DFT results

[PBEsol] trigonal Cu3 Rb1 Se2 (space group No. 164): electron effective mass m* = 0.43 mₑ